Calculated properties

a-InGaZnO4 (low density, 4.75 g/cc), Ga atom (with a share of the trapped electrons; neighbours O at 1.87, 1.88 and 1.89 Å; nearest metal In at 2.70 Å; 1.62 Å from the defect) at an O vacancy (charge 0; the missing O was bonded to 2 In and 1 Ga; nearest metals Ga at 1.6 Å, In at 1.8 Å, In at 2.4 Å, Ga at 3.4 Å and In at 3.6 Å) / HSE06 ΔSCF on r²SCAN geometries (remark: not checked against measurements; a learned potential made the glass) / Ga 2p BE shift vs. mean Ga BE of the defect-free film -0.22 eV
am-Ga2O3, Ga atom (with a share of the trapped electrons; neighbours O at 1.87, 1.96 and 2.02 Å; nearest metal Ga at 2.63 Å; 1.26 Å from the defect) at an O vacancy (charge 0; the missing O was bonded to 2 Ga; nearest metals Ga at 1.3 Å, Ga at 1.6 Å, Ga at 3.0 Å, Ga at 3.5 Å and Ga at 3.7 Å) / HSE06 ΔSCF on r²SCAN geometries (remark: not checked against measurements; a learned potential made the glass; includes a lasting rearrangement of the glass) / Ga 2p BE shift vs. mean Ga BE of the defect-free film 0.05 eV